Formula, Case, Functional, Cl–H bond distance in the adsorbate [Å]
HCl adsorbed on Si-terminated NiSi2(111) precovered with 7.8 H per nm², 1.15 nm² cell, rev-vdW-DF2, 1.30